Calculated properties

compound, space group, theory, remark, result
Na2CdZnP2, "P-6m2, no. 187", DFT-r2SCAN, doubtful, reciprocal of the direction-averaged inverse hole effective mass 0.187 mₑ
TiSi3C4, R3m, GFN1-xTB (tight binding), -, reciprocal of the direction-averaged inverse hole effective mass 1.168 mₑ
Al6BP7, "R3m, no. 160", DFT-PBEsol, -, reciprocal of the direction-averaged inverse hole effective mass 0.353 mₑ; Hill-averaged shear modulus G_H 47.19 GPa; Hill Young's modulus E_H 120.7 GPa; stiffness matrix element C11 154.1 GPa; stiffness matrix element C12 58.30 GPa
Na2YInI6, "R3, no. 146", DFT-PBEsol, doubtful, reciprocal of the direction-averaged inverse hole effective mass 2.654 mₑ
TlScCdF6, P312, r²SCAN+SOC, -, reciprocal of the direction-averaged inverse hole effective mass 1.769 mₑ
Sn3Ge3S2Te4, "Cm, no. 8", optPBE-vdW, -, reciprocal of the direction-averaged inverse hole effective mass 0.238 mₑ
CsRbP2F8, "C2, no. 5", DFT-r2SCAN, doubtful, reciprocal of the direction-averaged inverse hole effective mass 7.741 mₑ
HfZrN2O, I4mm, mBJ, doubtful, reciprocal of the direction-averaged inverse hole effective mass 0.819 mₑ